First-principles data

rev-vdW-DF2 gives the reaction Sc(Me-amd)Cp2* → ScCp2* + Me-amd* on Al/Sc-terminated Al3Sc(111) precovered with 6.9 CH3 per nm² (2.03 nm² cell, Me-amd: N,N'-dimethylacetamidinate) (remark: the layer rearranges into a higher form than its reference, and a lower one may exist; DFT didn't follow the whole path) a breaking Sc-N bond distance at the TS of 3.66 Å, a TS imaginary mode frequency with a frozen slab (absolute value) of 54 cm⁻¹, a transition-state net Bader charge of the adsorbate of -0.51 e and a ZPE(TS) − ZPE(reactant state) of -0.03 eV.